Relaxed structures from a DFT study of the reaction SiH4* → SiH3* + H* on Si-terminated CoSi2(111) precovered with 4.0 (Cp) per nm²

They can include metastable forms and reference structures, such as a clean host or a free molecule. Learned potentials proposed many of the starting structures, and made any amorphous part.

A slab (C30Co48H30Si96), relaxed in rev-vdW-DF2 with the first 72 atoms held:
204
Lattice="13.1029 0 0 -6.5515 11.3475 0 0 0 30" pbc="T T F"
Si 4.368 0 6
Si 10.919 0 6
Si 1.092 1.891 6
Si 7.643 1.891 6
Si -2.184 3.783 6
Si 4.368 3.783 6
Si 1.092 5.674 6
Si 7.643 5.674 6
Si -2.184 7.565 6
Si 4.368 7.565 6
Si -5.46 9.456 6
Si 1.092 9.456 6
Co 2.184 0 6.772
Co 8.735 0 6.772
Co -1.092 1.891 6.772
Co 5.46 1.891 6.772
Co 2.184 3.783 6.772
Co 8.735 3.783 6.772
Co -1.092 5.674 6.772
Co 5.459 5.674 6.772
Co -4.368 7.565 6.772
Co 2.184 7.565 6.772
Co -1.092 9.456 6.772
Co 5.459 9.456 6.772
Si 0 0 7.544
Si 6.551 0 7.544
Si 3.276 1.891 7.544
Si 9.827 1.891 7.544
Si 0 3.783 7.544
Si 6.551 3.783 7.544
Si -3.276 5.674 7.544
Si 3.276 5.674 7.544
Si 0 7.565 7.544
Si 6.551 7.565 7.544
Si -3.276 9.456 7.544
Si 3.276 9.456 7.544
Si 2.184 0 9.088
Si 8.735 0 9.088
Si -1.092 1.891 9.088
Si 5.46 1.891 9.088
Si 2.184 3.783 9.088
Si 8.735 3.783 9.088
Si -1.092 5.674 9.088
Si 5.459 5.674 9.088
Si -4.368 7.565 9.088
Si 2.184 7.565 9.088
Si -1.092 9.456 9.088
Si 5.459 9.456 9.088
Co 0 0 9.861
Co 6.551 0 9.861
Co 3.276 1.891 9.861
Co 9.827 1.891 9.861
Co 0 3.783 9.861
Co 6.551 3.783 9.861
Co -3.276 5.674 9.861
Co 3.276 5.674 9.861
Co 0 7.565 9.861
Co 6.551 7.565 9.861
Co -3.276 9.456 9.861
Co 3.276 9.456 9.861
Si 4.368 0 10.633
Si 10.919 0 10.633
Si 1.092 1.891 10.633
Si 7.643 1.891 10.633
Si -2.184 3.783 10.633
Si 4.368 3.783 10.633
Si 1.092 5.674 10.633
Si 7.643 5.674 10.633
Si -2.184 7.565 10.633
Si 4.368 7.565 10.633
Si -5.46 9.456 10.633
Si 1.092 9.456 10.633
Si 3.227 1.851 12.137
Si 6.592 3.775 12.135
Si 3.205 5.705 12.148
Si 0.012 0.011 12.175
Si 9.786 1.88 12.183
Si 0.01 3.769 12.191
Si 9.796 5.659 12.181
Si 0.004 7.59 12.182
Si 6.603 7.594 12.16
Si -3.271 9.429 12.166
Si 3.271 9.452 12.176
Si 0.04 11.328 12.184
Co 10.909 0.007 12.944
Co 4.301 3.76 12.851
Co 10.912 3.767 12.928
Co -2.182 7.545 12.935
Co 4.399 7.579 12.949
Co -2.196 11.302 12.908
Co 1.114 1.886 13.047
Co 1.056 5.689 12.97
Co -5.431 9.498 12.978
Co 7.631 1.951 13.137
Co 7.641 5.655 13.12
Co 1.127 9.456 13.05
Si 5.399 5.628 13.335
Si 5.391 1.871 13.426
Si 12.005 1.877 13.633
Si 5.47 9.479 13.647
Si 8.751 0.009 13.732
Si 2.193 3.815 13.72
Si -1.123 5.657 13.705
Si -4.337 7.596 13.689
Si -1.071 9.442 13.712
Si 2.233 0.035 13.798
Si 8.832 3.793 13.835
Si 2.197 7.544 13.763
Si 4.561 3.983 15.106
Si 4.489 0.101 15.174
Si -2.022 3.646 15.217
Si -2.209 7.514 15.234
Si 0.968 5.66 15.267
Si 4.296 7.595 15.281
Si -5.41 9.671 15.277
Si 4.506 11.242 15.281
Si 1.325 1.958 15.393
Si 8.037 5.59 15.436
Co 5.859 5.928 15.436
Si 1.135 9.342 15.438
Si 7.942 1.961 15.458
Co 5.728 2.089 15.554
Co -0.905 1.786 15.897
Co 5.581 9.312 15.948
Co 2.4 3.968 16.021
Co 8.574 7.671 15.988
Co -1.12 9.444 16.015
Co 2.299 11.28 16.009
Co -1.231 5.598 16.052
Co 2.23 7.281 16.168
Co 2.354 0.107 16.264
Co 9.101 3.864 16.357
Si -3.249 9.412 16.435
Si 6.53 0.113 16.616
Si 3.687 2.087 16.621
Si 0.124 3.754 16.646
Si 6.627 3.994 16.613
Si 10.073 1.76 16.712
Si 3.846 5.669 16.71
Si -0.063 7.521 16.79
Si 3.384 9.39 16.778
Si 6.566 11.244 16.916
Si -3.232 6.091 17.117
Si 6.522 7.529 17.082
H 9.041 3.828 18.05
C -1.979 10.142 17.991
C -3.481 10.526 18.057
C 5.343 0.136 18.196
C 2.93 0.603 18.204
C 2.058 7.353 18.208
C 4.273 1.267 18.29
C 9.517 2.762 18.306
C 5.834 4.331 18.397
C 4.822 5.522 18.357
C 2.786 8.655 18.512
H 5.334 3.391 18.647
C 0.614 7.548 18.64
H -4.165 9.877 18.607
H 10.577 0.064 18.738
H 7.531 1.726 18.722
H 2.497 6.472 18.691
C 5.722 6.738 18.731
H -1.762 9.361 18.723
H 2.104 1.05 18.758
C 12.851 0.106 18.917
H -1.526 3.438 18.95
H -0.118 1.203 18.968
H 5.913 0.091 19.14
C 8.513 2.006 19.097
C -3.244 6.337 19.093
H 3.724 8.524 19.064
H 4.381 1.909 19.174
C 10.649 2.95 19.237
H 4.129 5.354 19.208
H 0.154 6.71 19.173
H 5.171 7.568 19.193
H -4.668 8.106 19.201
C 1.79 9.49 19.225
H 9.11 5.545 19.294
C 0.604 8.852 19.334
C 4.912 11.049 19.257
C 6.773 4.776 19.473
C -3.768 7.637 19.589
H 2.004 10.491 19.602
C 6.687 6.103 19.675
H -1.408 5.23 19.886
C -2.044 6.107 19.945
H -0.259 9.246 19.87
C -5.985 10.733 19.94
H 7.419 4.089 20.02
H -4.925 10.873 20.113
C 9.027 1.771 20.342
C 4.93 10.186 20.313
C 10.349 2.351 20.427
H 7.255 6.664 20.415
C -2.985 8.088 20.607
C 6.299 9.989 20.734
C -1.917 7.129 20.834
H 4.061 9.745 20.799
H 8.532 1.224 21.144
H -3.136 9.008 21.173
H 11.009 2.278 21.29
H -1.14 7.224 21.592
H 6.616 9.378 21.579
